Within optPBE-vdW, an ordered Cd0.5Zn0.5O(100) slab in Pna21, no. 33 (11.8 Å slab) is found to have an ionisation energy of 5.7 eV. a Ga2Te5(101) slab in I4/m, no. 87 (10.3 Å slab) was studied in PBEsol, where its ionisation energy equals 5.2 eV. The (110) surface of HfSnS3Se in Imm2 (5.2 Å film) was studied in HSE06, where its ionisation energy equals 6.5 eV. an ordered Si0.5Ge0.5(110) slab in Fmmm, no. 69 (H-capped slab of thickness 12.7 Å) was studied in PBEsol, where its ionisation energy equals 4.4 eV.